DFT results

Bi0.625La0.375VO4 in I41/amd, substitutionally disordered alloy by r2SCAN → cell volume per atom 14.7 Å3/atom
MoO8N2 in P21/c by r2SCAN+rVV10 → cell volume per atom 13.2 Å3/atom
Co0.125In0.875Sb in F-43m, substitutionally disordered alloy by r2SCAN+rVV10 → cell volume per atom 33.2 Å3/atom
Sc3Ba4O10 in I4/mmm by r2SCAN → cell volume per atom 15.4 Å3/atom
BiGa8As7 in F-43m by r2SCAN → cell volume per atom 23.8 Å3/atom
ScCo0.75Pt0.25Si in Pnma, random alloy by r2SCAN → cell volume per atom 15.1 Å3/atom
CuAlTe1.792Se0.208 in I-42d, random alloy by r2SCAN+rVV10 → cell volume per atom 26.4 Å3/atom
Ag0.875Cu0.125AlSe2 in I-42d, substitutionally disordered alloy by r2SCAN → cell volume per atom 24.2 Å3/atom